Crystal & Case & Theory & Remark & Mean nearest-neighbor distance of S [Å] & Shortest nearest-neighbor distance of S [Å] & Longest nearest-neighbor distance of S [Å] & Displacement of S from the lattice site [Å] & Mean nearest-neighbor distance of the replaced atom in the undoped host [Å] & Mean linear lattice strain if the cell were freed [%] \\
\hline
P42/mnm phase of SnO2 in which sulfur substitutes for 1.04% of the oxygen atoms (5.7×10²⁰ dopants per cm³) & periodic array of neutral dopants, at the undoped r2SCAN lattice, site symmetry m & DFT (r2SCAN) & not checked against measurements; another form is close in energy, and other methods may prefer it & 2.330 & 2.306 & 2.342 & 0.43 & 2.064 & 0.249 \\